Calculated properties

a-InGaZnO4 (cooling rate 270 K/ps), O atom (bonded to 2 Ga and 1 Zn; 2.80 Å from the defect) at an O vacancy (charge 0; the missing O was bonded to 1 In, 1 Ga and 2 Zn; nearest metals Zn at 1.8 Å, Ga at 1.9 Å, In at 2.0 Å, Zn at 2.5 Å and Zn at 3.7 Å)
functional: r2SCAN meta-GGA
remark: not checked against measurements; a learned potential made the glass; with the core hole its sign may differ
initial-state O 1s binding-energy shift (relative to its element's mean in the defect-free film): -0.21 eV
initial-state O 1s binding-energy shift (relative to the same atom without the defect): 0.28 eV